DFT results

Task: estimate the r2SCAN meta-GGA result for the (0 1 0) surface plane of InGa<sub>3</sub>N<sub>2</sub>As<sub>2</sub> in Cm, monoclinic (7.2 Å thick film).
Answer: CBM depth below vacuum 4.4 eV

Task: estimate the DFT-LDA result for the (100) surface of SrFeRhAs2 in I-4m2 (7.9 Å film) (remark: doubtful).
Answer: electron work function 3.8 eV